First-principles data

overlayer of CH₃O on Al-terminated RuAl(100), cell cross-section 1.07 nm^2
functional: rev-vdW-DF2
remark: the surface itself rearranges; at best metastable in rev-vdW-DF2; a forced packing, past saturation; may be far too high, as forms that rebuild the surface were set aside
electron work function at a surface coverage of 14.0 nm⁻²: 3.26 eV
average Bader charge per adsorbate at a coverage of 14.0 nm⁻²: -0.86 e
electron work function at a surface coverage of 14.9 nm⁻²: 3.19 eV
average Bader charge per adsorbate at a coverage of 14.9 nm⁻²: -0.86 e

TiAl in P4/mmm, free-standing 0.92 nm thick (111) film, indices of the four-atom cell, 4 atomic layers
functional: RPBE on rescaled r2SCAN geometries
remark: this method missed its lab check on elements' work functions
work function: 4.17 eV

coherently strained Ag on Ta(110), 1 ML coverage
functional: r2SCAN+rVV10
work function: 3.99 eV
min. distance, first deposited layer to substrate tantalum atoms: 2.84 Å
atoms-in-molecules (AIM) charge per atom of the first layer: -0.31 e
magnitude of the topmost atomic layer's Hirshfeld magnetic moment per atom (spin only): 0.00 μ_B
surface-layer d-band centre with respect to the Fermi level: -4.81 eV

rhodium aluminide in Pm-3m, #221, suspended 1.16 nm diameter [100]-oriented nanowire, 24 atoms per unit cell, composition Al₁₂Rh₁₂
functional: PBEsol on rescaled r2SCAN geometries
remark: this method missed its lab check on elements' work functions
work function: 4.43 eV

coherently strained Ti on W(100), θ = 3 ML
functional: r2SCAN+rVV10
remark: the slab's magnetism may be an artefact
work function: 3.37 eV
min. distance, first deposited layer to substrate tungsten atoms: 2.74 Å
magnitude of the topmost atomic layer's Hirshfeld magnetic moment per atom (spin only): 0.11 μ_B
surface-layer d-band centre with respect to the Fermi level: 1.13 eV

pseudomorphic Fe on Pt(111), 3 monolayers
functional: r2SCAN+rVV10
remark: the slab's magnetism may be an artefact
work function: 4.30 eV
min. distance, first deposited layer to substrate platinum atoms: 2.60 Å
atoms-in-molecules (AIM) charge per atom of the first layer: 0.38 e
magnitude of the topmost atomic layer's Hirshfeld magnetic moment per atom (spin only): 3.08 μ_B
surface-layer d-band centre with respect to the Fermi level: -1.22 eV

Ir(111) surface carrying 7.9 adsorbed fluorine atoms per nm², with no termination before adsorption, 0.76 nm^2 surface supercell
functional: RPBE//r2SCAN+rVV10
remark: r2SCAN+rVV10 missed its lab check on level shifts
work function: 7.25 eV
ΔΦ relative to the unmodified surface: 1.90 eV

ruthenium in P6₃/mmc, #194, suspended (0001)-oriented film, 0.64 nm in thickness,, thickness: 3 atomic layers, adsorbate: H (ordered, top side only), coverage: 7.9 atoms/nm²
functional: PBEsol on rescaled r2SCAN geometries
remark: this method missed its lab check on elements' work functions
average work function of the top and bottom surfaces: 5.14 eV

adlayer of Cp on Si-terminated TiSi(210) (axes b < c < a), cell cross-section 1.95 nm^2
functional: rev-vdW-DF2
electron work function at a surface coverage of 2.1 nm⁻²: 4.06 eV
average Bader charge per adsorbate at a coverage of 2.1 nm⁻²: -0.49 e
electron work function at a surface coverage of 2.6 nm⁻²: 3.99 eV
average Bader charge per adsorbate at a coverage of 2.6 nm⁻²: -0.50 e

an adlayer of atomic B on Cu(111), 0.9 nm² cell
functional: rev-vdW-DF2
electron work function at a surface coverage of 1.1 nm⁻²: 5.10 eV
average Bader charge per adsorbate at a coverage of 1.1 nm⁻²: -0.08 e
electron work function at a surface coverage of 23.3 nm⁻²: 5.06 eV
average Bader charge per adsorbate at a coverage of 23.3 nm⁻²: -0.06 e

overlayer of H atoms on HfSi(210) (Si termination, b < c < a), cell cross-section 1.07 nm^2
functional: rev-vdW-DF2
electron work function at a surface coverage of 16.8 nm⁻²: 4.55 eV
average Bader charge per adsorbate at a coverage of 16.8 nm⁻²: -0.53 e
electron work function at a surface coverage of 20.6 nm⁻²: 4.91 eV
average Bader charge per adsorbate at a coverage of 20.6 nm⁻²: -0.51 e

CH₃C adlayer on the Si-terminated MoSi₂(112) surface (tetragonal phase), cell cross-section 1.24 nm^2
functional: rev-vdW-DF2
remark: the surface itself rearranges
electron work function at a surface coverage of 7.3 nm⁻²: 3.91 eV
average Bader charge per adsorbate at a coverage of 7.3 nm⁻²: -1.70 e
electron work function at a surface coverage of 8.9 nm⁻²: 3.83 eV
average Bader charge per adsorbate at a coverage of 8.9 nm⁻²: -1.67 e